Computed values

Q: What does DD-r2SCAN give for the Ti-H pair (Ti(Hf)–H(i)) in baddeleyite-type hafnium dioxide (total spin moment of 0 μB in the +1 charge state and 1 μB in the 0 charge state, with a metastable structure in the +1 charge state) (remark: such values missed their lab check)?
A: The Eem^vert (e⁻ capture, initial q = +1) is 1.88 eV and the E_abs for electron photoemission to the conduction band from q = 0 (vertical) is 4.04 eV.

Q: What does DD-r2SCAN give for the Mg-vacancy pair (Mg(Hf)–V(O)) in ordered Hf0.5Zr0.5O2 (Pc, no. 7) (on the O sublattice with 2 Hf and 1 Zr neighbours, average bond length 2.11 Å, total magnetization 1 μB for q = -1 and 0 μB for q = -2, in a metastable structure at q = -2) (remark: such values missed their lab check)?
A: The Eem^vert (e⁻ capture, initial q = -1) is 0.23 eV and the E_abs for electron photoemission to the conduction band from q = -2 (vertical) is 2.08 eV.